PBEsol gives a slab model of the (11$\bar{2}$0) surface of Mg$_{4}$PtPdGe$_{2}$ (around 9 angstroms thick, outermost magnesium swapped out for mercury) a work function of 4.6 eV.
LDA gives HfNiGe$_{2}$(100) (space group Pmn2$_{1}$) (5.8 Å thick) a work function of 4.4 eV.
r2SCAN+D3(BJ)-ATM+SOC predicts that Y$_{8}$Ti(101) (space group I4/mmm) (8.8 Å thick) has a work function of 2.8 eV.
r2SCAN gives La$_{8}$PtAu$_{2}$(110) (space group C2/m) (5.0 Å thick) a work function of 2.6 eV.
r2SCAN+rVV10 gives Co$_{5}$Se$_{8}$(001) (space group F$\bar{4}$3m) (14.5 Å thick) a work function of 5.2 eV.
r2SCAN gives Rh$_{5}$NiIn$_{6}$(001) (space group P2/m) (6.8 Å thick) (remark: doubtful: the k-mesh, or the interpolation on it, may be too coarse) a work function of 4.7 eV.
r2SCAN predicts that the (001) surface of ScNbB3 (space group Cmcm) (7.8 Å film) has a work function of 3.8 eV.
HSE06 gives TiRuRhZn(110) (space group P4mm) (8.6 Å thick) a work function of 4.5 eV.
HSE06 predicts that the (001) surface of HfPo (space group Fm-3m) (8.9 Å film) has a work function of 3.4 eV.
PBEsol gives Hf$_{2}$Co$_{4}$Ga$_{3}$(110) (space group C2/m) (11.1 Å thick) a work function of 3.5 eV.
HISS predicts that the (100) surface of Sr2NiO3Cl (space group P4/nmm) (5.7 Å film) (remark: doubtful) has a work function of 5.3 eV.
r2SCAN predicts that Fe$_{4}$ZnGa(110) (space group C2/m) (10.5 Å thick) has a work function of 3.7 eV.
r2SCAN+rVV10 gives TiPdGe(11$\bar{2}$0) (space group P$\bar{6}$m2) (8.5 Å thick) a work function of 4.5 eV.
r2SCAN predicts that Ru$_{5}$Co$_{2}$(11$\bar{2}$0) (space group R$\bar{3}$m) (4.0 Å thick) (remark: doubtful) has a work function of 4.3 eV.
r2SCAN gives Ti$_{5}$Ru$_{3}$(110) (space group P4/mmm) (10.8 Å thick) a work function of 4.4 eV.
HISS gives ZrAu$_{2}$Ga(110) (space group Fm$\bar{3}$m) (9.3 Å thick) a work function of 4.8 eV.